DFT results

With RPBE//rev-vdW-DF2, we obtain for Ti(CH3CH(CH3)O)3 adsorbed on Si-terminated C54-TiSi2(111) (remark: the same calculation in rev-vdW-DF2 missed its lab check) a formation energy relative to Ti(s), CH₄(g), H₂O(g) and H₂(g) of 4.63 eV.
Calculations on H₃PO₄-assisted hydrolysis of the Si–O bond in the silicon oxynitride cluster model Si(NH₂)(OH)₂-OSiH₃ in aqueous solution (3 further explicit waters, etchant at 1 mol/L, associative path) with ωB97M-V/C-PCM//B3LYP-D4 (remark: this method missed its lab check; probably overstates the barrier, as another protonated group would leave first) yield a ΔG‡(25 °C, largest rise from reactants or any earlier minimum, incl. off-path) of 53.8 kJ/mol and a log10 of the Eyring rate constant per bond (s⁻¹) at 25 °C and 1 M etchant of 3.4.